Simulation summary

## bare W(110) surface, reaction Hf(NMe2)4 → C8H23HfN4* + H* (by C-H scission; Hf(NMe2)4 = tetrakis(dimethylamido)hafnium) at a full inhibitor layer of N,N-dimethylaniline (bound by PhNMe2 → C8H10N* + ½ H2; 2.0 per nm²), less one molecule per cell,, 1.48 nm² cell
r²SCAN+rVV10 results
Bader charge of the reacting W atom at the transition state: 0.23 e
Bader charge of the reacting C atom at the transition state: 0.15 e
Bader charge of the reacting H atom at the transition state: -0.14 e